Computed values

Task: estimate the SCAN result for Rb2BeO2 (rubidium beryllium oxide) (space group I4/mmm).
Answer: computed minimum direct band gap 3.150 eV

Q: What does HSE06 give for AgCd2AlTe4 (silver cadmium aluminum telluride) (space group I-42m) (under biaxial strain of +3% in the (001) plane)?
A: The average volume per atom is 34 Å³/atom.

Q: What does MACE-MPA-0 (machine-learned potential) give for the Mg-Y-In compound Mg2Y3In (space group P-3m1)?
A: The average volume per atom is 27 Å³/atom.

Task: estimate the HSE06 result for NiPdAu2In8 (space group I4/mmm).
Answer: computed VBM–CBM gap 0.0 eV

Q: What does vdW-DF2 give for BeCd2S2Se (space group Imm2)?
A: The formation energy from the elements is -0.8 eV atom⁻¹.

Q: What does PBEsol give for wurtzite SiC (under biaxial strain of -0.75% in the (11-20) plane)?
A: The lowest optical-branch frequency at the BZ center (negative for an imaginary mode) is 250.6 1/cm, the mean κ_lat (T = 300 K) is 540.1 W m-1 K-1, the κ_L perpendicular to c at room temperature is 562.9 W m-1 K-1, the lattice thermal conductivity parallel to c (300 K) is 494.7 W m-1 K-1 and the isotropic average of the lattice thermal conductivity tensor at room temperature in the absence of isotopic disorder is 614.9 W m-1 K-1.
In experiments on unstrained SiC (6H, P63mc), the thermal conductivity is 490 W/(m K) (single crystal, in the basal plane, 300 K, high purity) and the thermal conductivity is 273 W/(m K) (single crystal, along c, 300 K, semi-insulating). In experiments on unstrained SiC (phase not stated), the thermal conductivity is 4.9 W/(cm K), or 490 W/(m K) (substrate).

Task: estimate the MACE-MPA-0 (machine-learned potential) result for Ca2Mg2SiGe (space group Pmc2_1).
Answer: lowest optical-branch frequency at the BZ center (negative for an imaginary mode) 98.33 1/cm

Task: estimate the HSE06 result for Zn4SSeTe2 (space group R3m).
Answer: computed minimum direct band gap 1.340 eV

Task: estimate the r2SCAN+D3(BJ) result for 1T-SnSe2 (space group P-3m1) (+3% biaxial strain in the (0001) plane, other dimensions held).
Answer: strain energy per atom 19.08 meV/atom and average in-plane stress (σ_xx + σ_yy)/2 (tensile > 0) 3.663 GPa

Q: What does PET-OMat-S (machine-learned potential) give for BeNa2SnS4 (beryllium sodium tin sulfide) (space group I-4)?
A: The average volume per atom is 23 Å³/atom.

Task: estimate the PBEsol result for half-Heusler LiMgBi (space group F-43m).
Answer: computed minimum direct band gap 0.498 eV
In the lab, it shows a band gap of 0.4 eV (antifluorite type).

Task: estimate the r2SCAN result for AgCd2InS4 (space group I-42m) (-3% biaxial strain in the (001) plane).
Answer: ε_zz (z normal to the (001) plane) 4.433 %

Q: What does AM05 give for half-Heusler TiCoSb ((001)-plane biaxial strain: +1.5%, cell clamped out of plane) (remark: doubtful)?
A: The average electron effective mass is 2.25 m₀.

Task: estimate the PET-OMat-S (machine-learned potential) result for L12 HfPt3 (space group Pm-3m).
Answer: formation energy from the elements -1.1 eV atom⁻¹
Experiment gives HfPt3 (P63/mmc) a formation enthalpy of -513 kJ/mol (298 K).

Task: estimate the PBEsol+D3(BJ) result for La3AlO (space group Pm-3m) (+3.38% shear strain between [110] and [001]) (remark: without LO-TO splitting).
Answer: maximum zone-center phonon frequency (no LO-TO splitting) 405 1/cm

Task: estimate the r2SCAN+rVV10 result for the Ti-Ag-Cu compound TiAgCu4 (space group F-43m).
Answer: DOS within ~0.2 eV of E_F 0.646 states/eV per atom

Task: estimate the LDA result for Na2CdGeSe2S2 (space group C2).
Answer: average electron effective mass 0.44 m₀

Task: estimate the r2SCAN result for ScIrPtSn (space group I-4m2) (remark: doubtful).
Answer: resistivity ρ at 300 K 28 μΩ cm

Q: What does AM05 give for SrMgSF2 (space group P4mm)?
A: The average electron effective mass is 0.40 m₀.

Q: What does r2SCAN give for LaBi2O4Br (space group P4/mmm) (+1.6% strain applied along the [100] axis)?
A: The static dielectric constant ε_0 is 37.

Q: What does r2SCAN give for the Pd-Pt-Ag compound Pd4Pt4Ag (space group I4/mmm)?
A: The mass density is 15.88 g/cm³, the average distance from each atom to its closest neighbor is 2.766 Å, the a is 8.406 Å, the c is 3.890 Å, the mean bond length at the Pt site for 12-fold coordination is 2.781 Å and the mean bond length at the Pd site for 12-fold coordination is 2.787 Å.

Q: What does DD-RSH-CAM give for Na2LiSb (space group F-43m)?
A: The computed VBM–CBM gap is 1.2 eV.

Q: What does r2SCAN+rVV10 give for monoclinic CoAs2 (+1% strain applied along the [010] axis)?
A: The computed VBM–CBM gap is 0.2 eV.
Experiment gives unstrained CoAs2 (P21/c) a band gap of 0.35 eV (thermal gap, approximate).

Q: What does PBEsol give for the Nb-Cu compound NbCu2 (space group P6/mmm) (remark: doubtful)?
A: The phonon-induced electrical resistivity parallel to the basal plane at room temperature is 29.79 μΩ cm.